First-principles data

compound; space group; case; method; remark; result
W2CrSe4Te2; P3m1; +0.75% biaxial strain in the (0001) plane; DFT-LDA; -; calculated smallest valence-to-conduction band gap at the same k-point 0.629 eV
PtIrCu2Al2; Fmm2; -; HSE06 hybrid DFT; -; calculated Eg 0.00 eV
Pt2Cu3Al5; P4/mmm; -; MACE-MPA-0 (machine-learned potential); -; formation energy from the elements -0.50 eV/atom
Mo3Au2; I4/mmm; -; PBEsol+DMFT; -; "long-time d-shell moment in the paramagnet (maximum over sites) 0.120 Bohr magnetons; largest instantaneous d-electron local moment 1.787 Bohr magnetons; quasiparticle mass enhancement factor m*/mb 1.115"
PbHg2Te3; P-3m1; at 2 GPa; DFT (PBEsol); -; cell volume per atom 28.0 Å³/atom
BaZrO3; I4/mcm; +4.5% shear strain between [100] and [001]; optPBE-vdW; doubtful; directionally averaged hole effective mass (harmonic mean) 1.802 m_0
PtTe2; P-3m1; -1% biaxial strain in the (0001) plane; revTPSS; -; "N(E) within ~0.2 eV of EF 0.428 states/eV per atom; mean carrier speed at the Fermi energy 5.352 10⁵ m/s; elastic strain energy 2.415 meV atom⁻¹; mean in-plane stress (negative in compression) -1.571 GPa"
SrN6; P2_1/m; -; revM11; -; calculated Eg 10.35 eV
IrNi5; C2/m; +0.8% uniaxial strain along [001]; DFT (PBEsol); -; net magnetic moment μ 0.50 μB/atom
COSe; R3m; +4.5% biaxial strain in the (10-10) plane, other dimensions held; HSE06+D3; -; "calculated smallest valence-to-conduction band gap at the same k-point 5.614 eV; elastic strain energy 2.468 meV atom⁻¹; mean in-plane stress (negative in compression) 0.400 GPa"
InCrO2; C2/m; -; SCAN+rVV10; -; net magnetic moment μ 0.00 μB/atom
SrMg2Hg2; I4/mmm; +1.6% biaxial strain in the (100) plane; HSE06 hybrid DFT; -; cell volume per atom 27.5 Å³/atom